{"compound": "adsorbate-free Ta(110)", "system": "surface Ta atom (bonded to H and 10 Ta, and to P of the adsorbate; 0.1 Å above the adsorbate-free surface's top heavy atom; Ta-Ta 2.86 to 3.31 Å, Ta-adsorbate P 2.61 Å) beside reacted PH3 (split into P (on Ta) and 3 × H (on Ta)), surface coverage 0.81 nm⁻²", "method": "RPBE ΔSCF on r2SCAN+rVV10 geometries", "remark": "its lab check passed, but had no case like this; other products may be lower", "core-level Ta 4f7/2 binding energy (from the Fermi level, calibrated to one measured line) [eV]": 22.15, "core-level Ta 4f7/2 binding-energy shift (relative to the substrate's own line) [eV]": 0.58}
{"compound": "bare θ-TaN(0001), ending in Ta", "system": "surface Ta atom (bonded to 3 N, and to N and Si of the adsorbate; 0.1 Å above the adsorbate-free surface's top heavy atom) beside reacted SiMe2(NMe2)2 (split into C4H12NSi (on Ta) and C2H6N (on Ta)), coverage 1.12 per nm²", "method": "RPBE ΔSCF on r2SCAN+rVV10 geometries", "remark": "its lab check passed, but had no case like this; the surface is metastable, as it has a lower form; its calibration, in a metal, may not carry over; other products may be lower", "core-level Ta 4f7/2 binding energy (from the Fermi level, calibrated to one measured line) [eV]": 22.76}
{"compound": "bare CoSi2(111), ending in a Si-Co-Si trilayer", "system": "Ta atom (bonded to 5 F, and to Co and Si of the surface) of intact adsorbed TaF5, coverage 0.91 per nm²", "method": "RPBE ΔSCF on r2SCAN+rVV10 geometries", "remark": "its lab check passed, but had no case like this; partly dissociated, with a bond stretched by over 18%; its calibration, in a metal, may not carry over; less sure for a transition metal in a compound", "core-level Ta 4f7/2 binding energy (from the Fermi level, calibrated to one measured line) [eV]": 25.32}